With RPBE, we obtain for the (111) surface of tetragonal intermetallic Pd₂CuGa (P4/mmm) (slab: large) an adsorption energy of H by RPBE of -0.31 eV, an adsorption energy of S by RPBE of -0.82 eV and an adsorption energy of H less that of S by RPBE of 0.50 eV.
With RPBE, we obtain for rhombohedral copper gallium germanide Cu₆GaGe (R3̄m) (remark: relaxed again to a volume 8% larger than its try's) an adsorption energy of H by RPBE of -0.12 eV, an adsorption energy of S by RPBE of -0.99 eV and an adsorption energy of H less that of S by RPBE of 0.87 eV.
With RPBE, we obtain for the (112̄1) surface of trigonal W₂C (ditungsten carbide) (P3̄1m) an adsorption energy of H by RPBE of -0.86 eV.
Calculations on the (010) surface of orthorhombic B1 C2 Ti2 V1 (Cmcm) (slab: large) with RPBE yield an adsorption energy of H by RPBE of -0.56 eV.
Calculations on the (103) surface of NdNi2Si2 (I4/mmm) with RPBE yield an adsorption energy of H by RPBE of -0.32 eV, an adsorption energy of N by RPBE of -0.57 eV and an adsorption energy of H less that of N by RPBE of 0.25 eV.
With RPBE, we obtain for the (001) surface of orthorhombic intermetallic MnCo₂Sn₃ (Cmmm) an adsorption energy of H by RPBE of -0.55 eV, an adsorption energy of OH by RPBE of -0.06 eV and an adsorption energy of H less that of OH by RPBE of -0.49 eV.
With RPBE, we obtain for the (021) surface of KNi2CoO4 (Cmmm) an adsorption energy of H by RPBE of -0.39 eV.
With RPBE, we obtain for the (0001) surface of rhombohedral platinum niobium nitride Pt₂Nb₁₄N₁₃ (R3m) an adsorption energy of H by RPBE of -0.03 eV, an adsorption energy of OH by RPBE of 0.52 eV and an adsorption energy of H less that of OH by RPBE of -0.55 eV.
Calculations on the (101̄1) surface of rhombohedral Co3 Ge3 Ir1 Sb6 Se3 (R3̄) with RPBE yield an adsorption energy of H by RPBE of -0.45 eV.
Calculations on the (110) surface of HfTaC2 (P4/nmm) with RPBE yield an adsorption energy of H by RPBE of 0.01 eV.
With RPBE, we obtain for the (001) surface of triclinic O2 Sb5 Tl13 (P1̄) (remark: relaxed again to a c axis 12% longer than its try's) an adsorption energy of H by RPBE of 0.63 eV, an adsorption energy of OH by RPBE of 0.48 eV and an adsorption energy of H less that of OH by RPBE of 0.16 eV.
With RPBE, we obtain for the (010) surface of orthorhombic intermetallic ScMg₂Ni (Cmcm) an adsorption energy of H by RPBE of -0.63 eV, an adsorption energy of CO by RPBE of -1.41 eV and an adsorption energy of H less that of CO by RPBE of 0.79 eV.